{"compound": "niobium monoarsenide (NbAs)", "space_group": "I4_1md", "system": "unsupported 0.45-nm-thick nanosheet with (112) faces, made, 4-atomic-layer slab, asymmetrically terminated, topmost layer Nb, 300 K, J ∥ [11-1]", "method": "PBEsol + non-self-consistent spin-orbit coupling on rescaled r²SCAN geometries", "remark": "not checked against measurements", "G_ball/W (ΔEF = -0.2 eV) [G₀/nm]": 2.99, "G_ball/W (ΔEF = -0.1 eV) [G₀/nm]": 1.53, "G_ball/W (ΔEF = +0.1 eV) [G₀/nm]": 1.03, "G_ball/W (ΔEF = +0.2 eV) [G₀/nm]": 2.08}
{"compound": "wurtzite GaN with Mg on 25% of the cation sites and Ti on 25% of the cation sites", "system": "stress-free, one quasi-random Ga24Mg12Ti12N48 cell, single domain", "method": "r²SCAN+rVV10", "clamped-ion e33 [C m⁻²]": -0.88, "ion-relaxation contribution to e33 [C m⁻²]": 2.24, "clamped-ion elastic modulus C33 [GPa]": 368}
{"compound": "gaseous HfCl2(NEt2)", "system": "name: dichloro(diethylamido)hafnium", "method": "ωB97M-V without VV10//ωB97X-D3(BJ)", "electric dipole moment [D]": 3.67}
{"compound": "gaseous HfF3(NH3)", "system": "name: amminetrifluorohafnium", "method": "ωB97X-D3(BJ)", "Hirshfeld partial charge on hafnium [e]": 0.66, "lowest Hirshfeld partial charge on any F atom [e]": -0.31, "most positive stockholder (Hirshfeld) charge of any F atom [e]": -0.30, "Hirshfeld charge on the NH3 ligand [e]": 0.27, "Hirshfeld spin population on the Hf atom": 0.91, "Hirshfeld atomic spin population of each F": 0.01}
{"compound": "reaction Mo(CH3C(CH2)(CH3)N)((CH3)3CN)(N(CH3)2)2* → Mo((CH3)3CN)(N(CH3)2)2* + CH3C(CH2)(CH3)N* on Si-terminated tetragonal MoSi2(112)", "method": "harmonic transition-state theory on optB88-vdW//rev-vdW-DF2", "remark": "the same calculation in rev-vdW-DF2 missed its lab check on barriers; the barrier may be far too high, as the path may not begin at the reactant's lowest pose", "lg(k_fwd/s⁻¹) at 200 °C": -3.8, "lg(k_fwd/s⁻¹) at 300 °C": -1.0, "lg(k_fwd/s⁻¹) at 400 °C": 0.9}
{"compound": "elemental silicon (Si)", "space_group": "Fd-3m", "system": "(111) cleavage through a layer of substitutional Ga on Si sites, 1.95 Ga atoms/nm² (1 per 4 primitive surface cells), charge-neutral supercell, cleaved between atomic layers 2.36 Å apart", "method": "HSE06 on r²SCAN geometries", "remark": "not checked against measurements; may depend on the slab's thickness; less certain, as the guest may lift the face's reconstruction", "relaxed ΔW_sep per Ga atom (bulk-to-surface E_seg, negative if embrittling) [eV]": -1.08, "change in relaxed work of separation ΔW_sep/W_sep,0 relative to the pure crystal [%]": -11.0, "relaxed work of separation W_sep (both surfaces combined) [J m⁻²]": 2.72}
{"compound": "bare Ru(0001)", "system": "etch step HCl(g) → Cl (on 3 Ru) + H (on 3 Ru) (HCl breaking its H-Cl bond), 1.01 nm² cell", "method": "r²SCAN+rVV10", "remark": "not checked against measurements", "E_ads before reaction (negative = bound) [eV]": -0.46, "ΔE_rxn (separated reactants → product) [eV]": -2.53}
{"compound": "SiH2I2/TiN(100), clean surface", "system": "molecular adsorption, coverage 0.86 nm⁻²", "method": "r²SCAN+rVV10", "remark": "partly dissociated, with a bond stretched by over 18%", "q_ads (Bader, net) [e]": -1.16, "Δφ upon adsorption [eV]": 1.75}
{"compound": "an antiparallel bilayer of SnS2 sliding from AbC AcB to AbC BaC stacking", "system": "under a vertical pressure of 2 GPa, sites lettered from the bottom, anions in capitals", "method": "optB86b-vdW", "remark": "the same calculation in r2SCAN+rVV10 missed its lab check; sensitive to the choice of valence shells", "shear domain wall width (Frenkel-Kontorova model) [nm]": 2.43}
{"compound": "uncovered TiN(100) vs. amorphous Si3N4 functionalized with NH2 at 4.3/nm² and NH at 4.3/nm²", "system": "initial uptake of bis(ethylcyclopentadienyl)ruthenium after the inhibitor bis(dimethylamino)dimethylsilane (100 Pa; a layer with a one-molecule gap in each cell wherever it stays), at 10 Pa precursor", "method": "transition-state theory on r²SCAN+rVV10 (no better than guessing on published processes)", "remark": "this method missed its lab check on sticking probabilities; first steps on ideal surfaces, not a film's selectivity; one patch of a glass that a learned potential made; the slab has a lower form; this approach missed its lab check on selectivity; uptake on Si3N4 is rough; uptake on TiN(100) is rough", "log10 of the uptake rate on TiN(100) over that on Si3N4 at 150 °C": 17.9, "log10 of the uptake rate on TiN(100) over that on Si3N4 at 250 °C": 14.6}
{"compound": "P-4m2 phase of Si3Ge with tellurium substituted for 2.08% of its germanium atoms (2.5×10²⁰ dopants per cm³)", "system": "long-range-ordered alloy, regularly spaced neutral dopants, constrained to the pristine r2SCAN cell, no SO coupling", "method": "r2SCAN", "remark": "the same calculation in HSE06 missed its lab check", "calculated energy gap change due to doping, between the band edges of host character [eV]": -0.148}
{"compound": "Mg substituting for one Rh atom at a depth of 3.7 Å in Rh(100)", "method": "BEEF-vdW on rescaled rev-vdW-DF2 geometries", "remark": "the same calculation in rev-vdW-DF2 missed its lab check on pure metals", "formation energy of substitutional Mg on the Rh site (referenced to the elemental solids) [eV]": -0.72}